First-principles data

HSE06 gives WMoRuCu (space group Pmm2, No. 25) a formation energy per atom of 0.2 eV atom⁻¹.

LDA gives InB4N3P2 (space group Cm, No. 8) a formation energy per atom of -0.5 eV atom⁻¹.

HSE06+D3(BJ) predicts that InGa2TeSe2 (space group P3m1, No. 156) has a formation energy per atom of -0.5 eV atom⁻¹.

HSE06 predicts that AuSn2Sb (space group R-3m, No. 166) (remark: doubtful: it includes the strain energy of another functional's geometry) has a formation energy per atom of 0.0 eV atom⁻¹.

rVV10 predicts that YSbOS2 (space group P4/nmm, No. 129) has a formation energy per atom of -1.9 eV atom⁻¹.

rVV10 gives orthorhombic PbO a formation energy per atom of -1.2 eV atom⁻¹. In the lab, it shows a formation enthalpy of -217 kJ/mol (β, orthorhombic).

AM05 predicts that Mg2TaAlB8 (space group P6/mmm, No. 191) has a formation energy per atom of -0.3 eV atom⁻¹.

r²SCAN gives SrAu (space group R-3m) a formation energy per atom of -0.6 eV atom⁻¹.

LDA predicts that SrCaAuAs (space group F-43m, No. 216) has a formation energy per atom of -1.0 eV atom⁻¹.

optB86b-vdW predicts that orthorhombic CsPbBr3 (remark: doubtful: it includes the strain energy of another functional's geometry) has a formation energy per atom of -1.6 eV atom⁻¹.

PET-OMat-S (machine-learned potential) gives MoHf2C3 (space group P3m1) a formation energy per atom of -0.1 eV atom⁻¹.

r2SCAN+SOC predicts that In2BiSbTe4 (space group P2/m) has a formation energy per atom of -0.2 eV atom⁻¹.

r²SCAN predicts that Pb2CaAsBr2Cl (space group P4/mmm) has a formation energy per atom of -1.2 eV atom⁻¹.

BLYP gives Ti2RhPtGa2 (space group P-6m2) a formation energy per atom of -0.7 eV atom⁻¹.

r²SCAN predicts that LiZn2GaS4 (space group I-42m, No. 121) has a formation energy per atom of -1.1 eV atom⁻¹.

HSE06 gives BaCdAu2Ga (space group I-4m2) a formation energy per atom of -0.5 eV atom⁻¹.

HSE06 gives SrCaCu2 (space group Fm-3m) a formation energy per atom of 0.0 eV atom⁻¹.

HSE06 gives CuTl3Sb2Te2 (space group P-4m2, No. 115) a formation energy per atom of -0.1 eV atom⁻¹.

HSE06 gives GaGeAs (space group R-3m, No. 166) a formation energy per atom of -0.2 eV atom⁻¹.

PBEsol gives TiNbWRu (space group Pmmm, No. 47) a formation energy per atom of -0.3 eV atom⁻¹.

HSE06 gives BaAg2AlS4 (space group I222) a formation energy per atom of -1.0 eV atom⁻¹.

optB88-vdW predicts that CsRbInBr5 (space group Pmmm, No. 47) has a formation energy per atom of -1.7 eV atom⁻¹.

HSE06 gives ZrRuGa (space group Imma, No. 74) (remark: doubtful: it includes the strain energy of another functional's geometry) a formation energy per atom of -0.6 eV atom⁻¹.

LDA gives NbVInC (space group P-3m1, No. 164) (remark: doubtful: it includes the strain energy of another functional's geometry) a formation energy per atom of -0.5 eV atom⁻¹.